Computed values

Crystal & Space group & Case & Theory & Remark & Result \\
\hline
CsCl-type LaAg & Pm-3m & r2SCAN structure & PBEsol & the lattice has imaginary phonons at 295 K in one or more functionals & mean Fermi velocity 5.46 ×10⁵ m/s \\
bare tungsten(110) & - & reaction Hf(NMe2)4 → C8H23HfN4* + H* (by C-H scission; Hf(NMe2)4 = tetrakis(dimethylamido)hafnium) at a full inhibitor layer of (dimethylamino)trimethylsilane (bound by SiMe3(NMe2) → SiC5H14N* + ½ H2; 2.0 per nm²), 1.48 nm² surface unit cell & r2SCAN+rVV10 & an unconfirmed saddle; the inhibitors move aside, over an unknown barrier & Bader charge of the reacting C atom at the transition state 0.32 e; Bader charge of the reacting H atom at the transition state -0.27 e \\
gas-phase reaction AlH2(EtCp) → AlH2(CH3) + cyclo[C(CH2)CHCHCHCH] & - & - & transition-state theory on r2SCAN-D4//PBE0-D3(BJ) with Lindemann falloff & the same calculation in ωB97M-V missed its lab check on main-group rates; a bond opens before this saddle, over an unknown barrier & log10 of an upper bound on the rate constant in s⁻¹ (300 °C, in 100 Pa of N2) -3.5 \\
amorphous 1:3:2 indium-gallium-zinc oxide & - & Ga atom (bonded to 4 O; 3.60 Å from the defect) at interstitial H (charge -1; as H on metal; nearest metals Zn at 1.7 Å, Zn at 2.1 Å, Ga at 2.5 Å, In at 3.2 Å and Zn at 3.4 Å) & r2SCAN & not checked against measurements; a learned potential made the glass; usually not the lowest form at this charge; without the cell's charged background, about 0.2 eV higher per unit of positive charge; with the core hole its sign may differ & initial-state Ga 1s binding-energy shift (relative to its element's mean in the defect-free film) 0.08 eV; initial-state Ga 1s binding-energy shift (relative to the same atom without the defect) -0.06 eV \\
Sr in place of Hf at the 180° domain wall on (100) in polar orthorhombic (Pca21) HfO2 & - & with the tetragonal pattern kept and the polar layers in register, charge -2, defect at (0, 0, 0) of the non-polar parent's cell, one defect per 51 Å² of wall, wall moving with oxygen staying in its cation tetrahedron & r2SCAN+rVV10 & not checked against measurements; depends on the cell's width & barrier for the same area of wall without the defect 0.308 eV \\
interstitial F in amorphous In-Ga-Zn oxide (In:Ga:Zn = 2:1:3) & - & charge -1, as a fluoride ion, with F bonded to Ga at 1.89 Å, Ga at 2.12 Å & r2SCAN & a learned potential made the glass & highest harmonic wavenumber of the defect's atoms, with the host held 466 cm-1; Bader charge of that F -0.81 e \\
Mo(110)-(2×1)-O (θ = 1/2, 3-fold hollow sites) & - & C atom (bonded to 3 H and C) of intact adsorbed MeCHO, coverage = 0.89/nm2 & r2SCAN+rVV10 & - & bond length C-H 1.09 Å; bond length C-C 1.51 Å; height above the adsorbate-free surface's top heavy atom 2.1 Å \\
beta-silicon nitride & No. 176 & point defect C_i, spin state with total moment 1 μB for defect charge +3 and 0 μB for defect charge +2, metastable form of the defect at charge +2 & DD-r2SCAN & such values missed their lab check & emission width at 0 K (electron capture at charge +3) 0.77 eV \\